Calculated properties

Compound	Space group	System	Functional	Remark	Isotropic ¹⁷O HFCC [MHz]	Anisotropic part b of the ¹⁷O hyperfine interaction (A∥ = a_iso + 2b) [MHz]
monoclinic HfO2	P21/c	Si on Hf's site next to W on Hf's site, charge -1, spin 1/2, about C1 symmetry, nucleus: O with 2 Hf at 2.03 to 2.09 Å and 1 W at 2.09 Å, 2.09 Å from the atom with the most spin	r2SCAN on HSE06 geometries	may be spin-contaminated; in a test radical the isotropic part was over 25% off the all-electron value	-4.07	-5.05